With r2SCAN meta-GGA, we obtain for tetragonal cobalt monoboride (CoB) in I41/amd a maximum ρλ over the transport axes of 30.8 ×10⁻¹⁶ Ω m² and a transport spin polarization of -2 %.

Calculations on tetragonal GeSnTe2Y4 in I-4m2 with r2SCAN+rVV10 yield a R(450 nm) of 37 %, a R(550 nm) of 38 %, a R(633 nm) of 38 % and a R(650 nm) of 38 %.

Calculations on tetragonal Ga7Ir2Sc in I4/mmm with r2SCAN meta-GGA yield an elastic tensor component C11 of 178 GPa, an elastic tensor component C12 of 50.8 GPa, an elastic tensor component C13 of 95.3 GPa, an elastic tensor component C33 of 170 GPa, an elastic tensor component C44 of 50.2 GPa and an elastic tensor component C66 of 35.0 GPa.

Calculations on KCaCrBr6 in P-31c with r2SCAN+U+rVV10 yield a net magnetic moment μ of 0.3 Bohr magnetons per atom.

Calculations on monoclinic Br9CsHf2 in P2/c with r2SCAN+rVV10 yield a VB1–VB2 splitting of 0.00 eV.

Calculations on hexagonal BaCo2In9 in P6/mmm with r2SCAN meta-GGA yield a B_0 of 64 GPa.

With HSE06 hybrid DFT, we obtain for Li2FeP2O7 in C2/c a theoretical band gap of 4.3 eV.

Calculations on hexagonal C2PSnTi4 in P-6m2 with r2SCAN meta-GGA yield a λ_dip (reflectance) of 460 nm and a reflectance R(λ_dip) of 44 %.

Calculations on monoclinic AsCa6NP2 in P21/c with r2SCAN shifted to the HSE06 gap yield a long-wavelength index of refraction of 2.68, an ε_∞ of 7.18, a n at 589 nm of 3.28, a double refraction at long wavelengths of 0.063, a Δn at 589 nm of 0.241 and an absorption threshold for vertical transitions at α = 1 μm⁻¹ of 2.03 eV.

Calculations on cubic NiSSe in P213 with HSE06 hybrid DFT yield a theoretical band gap of 1.9 eV.

With r2SCAN meta-GGA, we obtain for rhombohedral F12Mg3Rb2Y in R-3m an enthalpy of formation of -3.5 eV atom⁻¹.

With r2SCAN meta-GGA, we obtain for DyFeSi in P4/nmm an enthalpy of formation of -0.6 eV atom⁻¹.